DFT results

r2SCAN, intrinsic part, bands filled at 300 K predicts that InSb₂Te (space group P4/mmm, no. 123) has a r2SCAN spin Hall conductivity with spin polarization parallel to the spin current of 191 ħ/e S/cm and a σSH (r2SCAN) of -125 ħ/e S/cm.

r2SCAN, intrinsic part, bands filled at 300 K gives NiPdGe2 (space group P21/m) a r2SCAN spin Hall conductivity with spin polarization parallel to the spin current of 54 ħ/e S/cm and a σSH (r2SCAN) of 96 ħ/e S/cm.

r2SCAN, intrinsic part, bands filled at 300 K gives the yttrium cadmium telluride Y₅CdTe₄ (space group I4/m, no. 87) a r2SCAN spin Hall conductivity with spin polarization parallel to the spin current of 31 ħ/e S/cm and a σSH (r2SCAN) of -183 ħ/e S/cm.

r2SCAN, intrinsic part, bands filled at 300 K gives Ba₃Pd₄Tl₇ intermetallic (space group C2/m, no. 12) a r2SCAN spin Hall conductivity with spin polarization parallel to the spin current of 159 ħ/e S/cm and a σSH (r2SCAN) of 399 ħ/e S/cm.

r2SCAN, intrinsic part, bands filled at 300 K predicts that Cr3Si-type trimolybdenum silicide has a r2SCAN spin Hall conductivity with spin polarization parallel to the spin current of 0 ħ/e S/cm and a σSH (r2SCAN) of -262 ħ/e S/cm.

r2SCAN, intrinsic part, bands filled at 300 K predicts that the barium ruthenium oxide Ba₃RuO₇ (space group P4/mbm, no. 127) has a r2SCAN spin Hall conductivity with spin polarization parallel to the spin current of 4 ħ/e S/cm and a σSH (r2SCAN) of -1 ħ/e S/cm.

r2SCAN, intrinsic part, bands filled at 300 K gives Fe2P-type Pt₂Ge (space group P6̄2m, no. 189) a r2SCAN spin Hall conductivity with spin polarization parallel to the spin current of 197 ħ/e S/cm and a σSH (r2SCAN) of 224 ħ/e S/cm.

r2SCAN, intrinsic part, bands filled at 300 K gives the zirconium germanide Zr₃Ge₂ (space group P4/mbm, no. 127) a r2SCAN spin Hall conductivity with spin polarization parallel to the spin current of 27 ħ/e S/cm and a σSH (r2SCAN) of -208 ħ/e S/cm.

r2SCAN, intrinsic part, bands filled at 300 K predicts that Ca₃PtZn₂ intermetallic (space group Pnma, no. 62) has a r2SCAN spin Hall conductivity with spin polarization parallel to the spin current of 219 ħ/e S/cm and a σSH (r2SCAN) of -107 ħ/e S/cm.

r2SCAN, intrinsic part, bands filled at 300 K predicts that Pt₄Ag intermetallic (space group R3̄m, no. 166) has a r2SCAN spin Hall conductivity with spin polarization parallel to the spin current of 324 ħ/e S/cm and a σSH (r2SCAN) of 1710 ħ/e S/cm.

r2SCAN, intrinsic part, bands filled at 300 K gives Ca₃Ag₄ intermetallic (space group R3̄, no. 148) a r2SCAN spin Hall conductivity with spin polarization parallel to the spin current of 73 ħ/e S/cm and a σSH (r2SCAN) of -115 ħ/e S/cm.

r2SCAN, intrinsic part, bands filled at 300 K gives Ca2In5Bi (space group Pbam) a r2SCAN spin Hall conductivity with spin polarization parallel to the spin current of 226 ħ/e S/cm and a σSH (r2SCAN) of 987 ħ/e S/cm.

r2SCAN, intrinsic part, bands filled at 300 K predicts that ThMg₃ intermetallic (space group P6₃/mmc, no. 194) has a r2SCAN spin Hall conductivity with spin polarization parallel to the spin current of 81 ħ/e S/cm and a σSH (r2SCAN) of -275 ħ/e S/cm.

r2SCAN, intrinsic part, bands filled at 300 K gives the yttrium palladium oxide YPd₂O₄ (space group I4₁/a, no. 88) a r2SCAN spin Hall conductivity with spin polarization parallel to the spin current of 63 ħ/e S/cm and a σSH (r2SCAN) of 60 ħ/e S/cm.

r2SCAN, intrinsic part, bands filled at 300 K gives Sc4Ru7Ge6 (space group Im-3m) a r2SCAN spin Hall conductivity with spin polarization parallel to the spin current of 0 ħ/e S/cm and a σSH (r2SCAN) of 340 ħ/e S/cm.

r2SCAN, intrinsic part, bands filled at 300 K predicts that the lanthanum ruthenium germanide La₂Ru₃Ge₅ (space group Ibam, no. 72) has a r2SCAN spin Hall conductivity with spin polarization parallel to the spin current of 115 ħ/e S/cm and a σSH (r2SCAN) of 106 ħ/e S/cm.

r2SCAN, intrinsic part, bands filled at 300 K gives hexagonal ε-niobium nitride a r2SCAN spin Hall conductivity with spin polarization parallel to the spin current of 334 ħ/e S/cm and a σSH (r2SCAN) of -688 ħ/e S/cm.

r2SCAN, intrinsic part, bands filled at 300 K gives NiAs-type IrSb a r2SCAN spin Hall conductivity with spin polarization parallel to the spin current of 551 ħ/e S/cm and a σSH (r2SCAN) of 413 ħ/e S/cm.

r2SCAN, intrinsic part, bands filled at 300 K predicts that Ca₂PdPt₂ intermetallic (space group Immm, no. 71) has a r2SCAN spin Hall conductivity with spin polarization parallel to the spin current of 1003 ħ/e S/cm and a σSH (r2SCAN) of 789 ħ/e S/cm.

r2SCAN, intrinsic part, bands filled at 300 K predicts that Pd₅Au₂ intermetallic (space group C2/c, no. 15) (remark: without its moments) has a r2SCAN spin Hall conductivity with spin polarization parallel to the spin current of 415 ħ/e S/cm and a σSH (r2SCAN) of 893 ħ/e S/cm.

r2SCAN, intrinsic part, bands filled at 300 K predicts that the hafnium gallium carbide Hf₅Ga₂C₃ (space group R3̄m, no. 166) has a r2SCAN spin Hall conductivity with spin polarization parallel to the spin current of 225 ħ/e S/cm and a σSH (r2SCAN) of -481 ħ/e S/cm.

r2SCAN, intrinsic part, bands filled at 300 K gives Sb₄As₃S (space group Pm, no. 6) a r2SCAN spin Hall conductivity with spin polarization parallel to the spin current of 324 ħ/e S/cm and a σSH (r2SCAN) of 198 ħ/e S/cm.

r2SCAN, intrinsic part, bands filled at 300 K gives Sr₃Zn₃Al₂ intermetallic (space group Cmcm, no. 63) a r2SCAN spin Hall conductivity with spin polarization parallel to the spin current of 43 ħ/e S/cm and a σSH (r2SCAN) of 26 ħ/e S/cm.

r2SCAN, intrinsic part, bands filled at 300 K predicts that In₄Sb₃Se (space group I4̄2m, no. 121) has a r2SCAN spin Hall conductivity with spin polarization parallel to the spin current of 18 ħ/e S/cm and a σSH (r2SCAN) of -210 ħ/e S/cm.